Computed values

A surface Hf atom (bonded to 6 O; 0.9 Å below the adsorbate-free surface's top heavy atom) beside intact adsorbed BCl3 on bare monoclinic HfO2(001) (coverage 0.95 per nm²) was studied in HSE06 ΔSCF on r²SCAN+rVV10 geometries (remark: its lab check passed, but had no case like this; the surface is metastable, as it has a lower form; its calibration, in a metal, may not carry over; at best metastable, as a reacted form is lower; a bond of the surface opens; less sure for a transition metal in a compound), where its Hf 4f7/2 binding energy (referenced to the vacuum level of the adsorbate-free surface, calibrated to one measured line) equals 22.09 eV.